DFT results

YCu3O4 in Pm-3n, P substituting for O, 1 in 16 / AM05 / electronic density of states near the Fermi level (within about 0.4 eV) 0.394 states/eV per atom
Cd1 Mg2 O3 in No. 9, V_Mg^{0} (site 2 of 2), cell size N_atoms = 36 / DFT (PBEsol) / net spin magnetisation per cell 2 Bohr magnetons / largest local magnetic moment (spin contribution) 0.370 Bohr magnetons